Calculated properties

LiNaO6Ta2 (space group R3, #146) by PBEsol → density 7.156 g/cm³, mean distance to the nearest neighbour 1.992 Å, lattice constant a 5.344 Å, lattice constant c 13.73 Å, mean distance from the Na site to its 3 nearest neighbours 2.287 Å
CsSb2 (space group Fd-3m) by PBEsol → density 6.196 g/cm³, mean distance to the nearest neighbour 3.481 Å, lattice constant a 9.311 Å, mean distance from the Cs site to its 16 nearest neighbours 3.903 Å
Nb4Se5Te3 (space group P3m1, #156) by PBE+D3(BJ) → density 7.005 g/cm³, mean distance to the nearest neighbour 2.660 Å, lattice constant a 3.483 Å, lattice constant c 25.92 Å, mean distance from the Nb site to its 6 nearest neighbours 2.669 Å
O6Pb2SbTa (space group Amm2, #38) by PBEsol → density 8.779 g/cm³, mean distance to the nearest neighbour 2.064 Å, lattice constant a 8.132 Å, lattice constant b 6.182 Å, lattice constant c 6.118 Å, mean distance from the Ta site to its 4 nearest neighbours 1.901 Å